With r2SCAN+rVV10, we obtain for a 2-atom W cluster on TiN(111), with a full layer of O in the places of the next N, and H on one O in three (most favorable stacked or standing-up configuration) (remark: an idealized termination) a d_min(W-W) in the cluster of 2.19 Å, a shortest bond length to surface O of 2.01 Å, a total Bader charge of the cluster of 0.85 e, a net Hirshfeld spin moment of the cluster of 1.7 Bohr magnetons and a metal–support adhesion energy of the whole cluster, with the free cluster held in its adsorbed shape (positive if bound) of 2.35 eV. With r2SCAN+rVV10, we obtain for a 2-atom W cluster on Si(111), with one CH3 on each top Si atom (lowest heaped or upright form) a d_min(W-W) in the cluster of 2.11 Å, a shortest bond length to surface H of 2.28 Å, a total Bader charge of the cluster of 0.14 e, a net Hirshfeld spin moment of the cluster of 0.4 Bohr magnetons and a metal–support adhesion energy of the whole cluster, with the free cluster held in its adsorbed shape (positive if bound) of 0.54 eV.